First-principles data

formula  space group  case  method  lattice constant a [Å]  lattice constant b [Å]  lattice constant c [Å]  density [g/cm³]  mean distance to the nearest neighbour [Å]  shortest distance from As to its first shell of neighbours [Å]
TaNbAs2  Imm2  +2.4% biaxial strain in the (100) plane  r2SCAN  3.372  3.541  12.04  9.793  2.641  2.638